First-principles data

According to PBEsol, Cd4SSeTe2 (space group P3m1) has a formation energy of -0.5 eV atom⁻¹.

At the rev-vdW-DF2 level, WMoSeTe2S (space group P3m1) shows a lattice constant a of 3.383 Å, a cell parameter along the c axis of 13.32 Å, a density ρ of 8.129 g cm⁻³, a mean nearest-neighbor separation of 2.573 Å, a shortest Se–X distance (X in the first shell) of 2.552 Å and a maximum distance from Se to its first-shell neighbors of 2.552 Å.

At the LAK level, Bi2FeAlO6 (space group R3) (remark: not the ground state) shows a maximum spin magnetic moment on a single atom of 4.134 μ_B.

According to MS2, MoSeO4 (space group P2/m) (at 7.5 GPa) has a net spin moment of 0.0 μB/atom.

At the PBEsol level, TiCo2Ni (space group P4/mmm) (+0.8% biaxial strain in the (100) plane) shows a D(E) averaged from about 0.2 eV below to about 0.2 eV above E_F of 0.917 states/eV per atom, an avg. Fermi velocity v_F of 2.417 10⁵ m/s, a spin polarization near E_F of -56.41 %, a maximum spin magnetic moment on a single atom of 0.917 μ_B, a strain energy E_s of 0.990 meV atom⁻¹ and an average in-plane normal stress (+ tensile, − compressive) of 2.108 GPa.

According to HSE06@PBE, SiGe (space group R-3m) (+1.5% uniaxial strain along [0001], other dimensions held) has a calculated direct band gap of 1.648 eV.

At the LDA level, MnPtNi6 (space group P4/mmm) shows a D(E) averaged from about 0.2 eV below to about 0.2 eV above E_F of 1.785 states/eV per atom, a spin polarization near E_F of -14.21 % and a maximum spin magnetic moment on a single atom of 2.690 μ_B.

According to r2SCAN, an isolated sheet of PbO (+2.4% uniaxial strain in its plane, at right angles to a shortest lattice vector) has a calculated band gap of 3.2 eV.